Simulation summary

According to DFT (r2SCAN), a V(Ge)× center in chalcopyrite CaGeN2 (germanium-rich environment) has a ΔEf of 5.86 eV.
According to DFT (r2SCAN), a V(S)× center in Rh4FeCoS8 [F-43m] (lattice site 16e, (x, y, z) = (0.39, 0.39, 0.39), at the S-rich chemical potential) has a ΔEf of 2.86 eV.
According to DFT (r2SCAN), a V(O)× center in HfCaO3 [R-3] (oxygen-rich environment) has a ΔEf of 7.06 eV.
At the DFT (r2SCAN) level, a V(Cu)× center in Al4Ga3CuBa2 [P-4m2] (copper-rich environment) shows a ΔEf of 0.35 eV.
According to DFT (r2SCAN), a V(O)× center in rutile-type IrO2 (oxygen-rich environment) has a ΔEf of 3.74 eV.
At the r2SCAN+rVV10 level, a neutral Te vacancy in AgZn2InTe4 [I-42m] (Te-rich) shows a ΔEf of 2.36 eV.
At the DFT (r2SCAN) level, a V(O)× center in NbLaO4 [I41/a] (oxygen-rich environment) shows a ΔEf of 6.29 eV.
According to DFT (r2SCAN), a V(O)× center in Li2O [Fm-3m] (oxygen-rich environment) has a ΔEf of 7.27 eV.
At the r2SCAN+rVV10 level, a V(As)× center in Sn4As3 [R-3m] (Wyckoff 3a, (x, y, z) = (0, 0, 0), As-rich chemical potentials) shows a ΔEf of 1.29 eV.
At the DFT (r2SCAN) level, a neutral Ga vacancy in La3Ga5SnO14 [P321] (site 2d at 1/3 2/3 0.47, Ga-rich) shows a ΔEf of 7.94 eV.
At the DFT (r2SCAN) level, a neutral Cd vacancy in MgCdSi2P4 [I-4] (Cd-rich) shows a ΔEf of 3.37 eV.
At the DFT (r2SCAN) level, a V(Co)× center in D019 Co3Mo (cobalt-rich environment) shows a ΔEf of 1.87 eV.